Computed values

crystal  space group  system  method  remark  smallest-magnitude principal value of the ¹⁷O hyperfine tensor [MHz]  ¹⁷O A-tensor eigenvalue of intermediate magnitude [MHz]  ¹⁷O A-tensor eigenvalue of largest magnitude [MHz]  core-polarisation term of the isotropic ¹⁷O HFCC [MHz]
m-HfO$_2$  -  Nb replacing Hf neighboring Ca replacing Hf (NbHf–CaHf), charge -2, spin 1/2, about C1 symmetry, nucleus: O with 3 Hf at 2.08 to 2.28 Å and 1 Nb at 2.27 Å, 2.27 Å from the atom with the most spin  HSE  -  2.07  3.71  -6.57  1.19
monoclinic ZrO$_2$  P2$_1$/c  Ti replacing Zr (TiZr), charge -1, spin 1/2, about C1 symmetry, nucleus: O with 2 Zr at 2.01 to 2.12 Å and 1 Ti at 2.05 Å, 2.05 Å from the atom with the most spin  HSE  -  0.51  5.98  6.78  0.13
wurtzite ZnO  P63mc  Ru on Zn's site, charge 0, spin 2, about Cs symmetry, nucleus: O with 3 Zn at 1.95 to 1.96 Å and 1 Ru at 2.19 Å, 2.19 Å from the atom with the most spin, mean of 2 alike  HSE  -  -12.5  -16.5  -21.7  3.41
HfZrO4  Pc  S on O's site, polar orthorhombic phase, Hf and Zr in alternate (001) planes, charge +3, spin 1/2, on the O site with 2 Hf and 1 Zr at a mean 2.11 Å, about C1 symmetry, nucleus: O with 1 S at 2.06 Å, 2 Hf at 2.21 to 2.35 Å and 2 Zr at 2.30 to 2.37 Å, 2.06 Å from the atom with the most spin  HSE  this charge is never the stable one  -41.6  -41.9  -191  42.5
alpha-quartz SiO$_2$  P3$_2$21  S replacing O neighboring Hf replacing Si (SO–HfSi), charge +3, spin 1/2, about C1 symmetry, nucleus: O with 2 Si at 1.59 to 1.64 Å, 3.01 Å from the atom with the most spin  HSE  -  -3.97  -4.14  -9.59  1.12
hexagonal La2O3  P-3m1  Y on La's site next to interstitial O, charge -1, spin 1/2, about Cs symmetry, nucleus: O with 1 O at 2.09 Å, 1 Y at 2.17 Å and 2 La at 2.39 Å, part of the defect and with the most spin  HSE  this charge is never the stable one  -6.24  -6.78  -263  73.7
zircon-type HfSiO$_4$  -  antisite Si on the Hf sublattice neighboring N replacing O (SiHf–NO), charge -2, spin 1/2, about C1 symmetry, nucleus: O with 1 Si at 1.59 Å and 1 Hf at 2.07 Å, 2.81 Å from the atom with the most spin  HSE  -  -47.4  -47.5  -59.2  2.18
alpha-Al$_2$O$_3$  R-3c  N replacing O neighboring Mg replacing Al (NO–MgAl), charge +1, spin 1/2, about C1 symmetry, nucleus: O with 4 Al at 1.84 to 2.01 Å, 2.59 Å from the atom with the most spin  HSE  -  -4.84  -4.91  -25.6  5.37